DFT results

PBEsol run on B migration along the Σ5 (310)[001] symmetric tilt grain boundary in fcc Cu (remark: the same calculation in r2SCAN missed its lab check) finished: migration barrier of the interstitial B (along [001]) = 1.09 eV, migration barrier of the interstitial B (along [1-30]) = 1.66 eV